According to DFT-r2SCAN, Mg3SSe2 (space group Immm) (-2% biaxial strain in the (001) plane) has a calculated minimum direct band gap of 2.492 eV.
At the DFT-HSE06 level, ScSn$_2$ (space group Cmcm, no. 63) shows a frequency of the lowest Γ-point optical mode (negative values denote imaginary frequencies) of 59.03 1/cm.
At the DFT-PBEsol level, Ru$_2$Ni$_3$ (space group C2/m, no. 12) shows a net spin moment of 0.22 μB per atom.
At the HSE06+D3 level, AuPS$_2$ (space group Cm, no. 8) (under uniaxial strain of +2.4% in the [001] direction) shows a calculated band gap of 0.94 eV.
At the rVV10 level, Hf$_2$TiS$_6$ (space group R$\bar{3}$, no. 148) shows a formation energy of -1.60 eV per atom.
According to r²SCAN+D4, Mg$_2$Zn$_3$Te$_5$ (space group I$\bar{4}$m2, no. 119) (+1.5% strain along [110], no Poisson relaxation) has a calculated band gap of 2.02 eV.
At the PBEsol+U level, Zn$_2$SnSe$_4$ (space group P$\bar{4}$2m, no. 111) shows a m$_e$* of 0.09 m_0.
At the DFT-r2SCAN level, Pb4CGe3 (space group P-4m2) (-1.5% biaxial strain in the (001) plane) shows a density of states within about 0.2 eV of the Fermi energy of 0.223 states/eV per atom, a strain energy per atom of 2.594 meV per atom and a mean biaxial stress (tension positive) of -1.040 GPa.
At the PET-OMat-S (machine-learned potential) level, Sr$_7$CaAs$_4$ (space group C2/m, no. 12) shows a speed of sound (shear waves, polycrystal) of 2.350 km/s and a Debye temperature (elastic) of 240.7 K.
At the vdW-DF-cx level, Au3Zn (space group P63/mmc) shows a density of states within about 0.2 eV of the Fermi energy of 0.280 states/eV per atom.
According to AM05, Ba$_2$SrPbTe$_2$S$_2$ (space group P2/m, no. 10) (remark: doubtful: it includes the strain energy of another functional's geometry) has a formation energy of -1.45 eV per atom.
According to DFT-r2SCAN, Mg$_2$KInS$_4$ (space group I$\bar{4}$2m, no. 121) (lattice parameters set to Mg$_2$AgInS$_4$ values) has a calculated band gap of 3.23 eV.
At the DFT-r2SCAN level, Al4GeO8 (space group C2/m) (-2% uniaxial strain along [100]) (remark: without LO-TO splitting) shows a highest Γ-point phonon frequency of 909 1/cm.
At the DFT-HSE06 level, Mg$_4$S$_2$SeTe (space group Cm, no. 8) shows a calculated band gap of 2.88 eV.
At the DFT-r2SCAN level, Ti$_2$CoH$_2$ (space group I4/mmm, no. 139) shows a net spin moment of 0.20 μB per atom.
At the DFT-HSE06 level, InAlPAs (space group Pmm2, no. 25) (under uniaxial strain of +0.75% in the [001] direction) shows a calculated minimum direct band gap of 1.617 eV, a strain energy per atom of 0.295 meV per atom and a uniaxial stress (+ tensile, − compressive) of 0.522 GPa.